First-principles data

According to RPBE at r2SCAN's lattice, C on Si's site next to F on C's site in 4H-SiC [P63mc] (4H polytype, charge +3, Cs symmetry) has an interatomic distance d_C–C from the defect C, averaged over 3 adjacent C atoms of 1.522 angstrom and a mean F–Si distance (defect F to 2 Si neighbours) of 1.978 angstrom.